First-principles data

Compound & Symmetry & Functional & Remark & E$_f$ [eV atom⁻¹] \\
\hline
Rh$_2$Sn & #62 & SCAN & doubtful: it includes the strain energy of another functional's geometry & -0.35 \\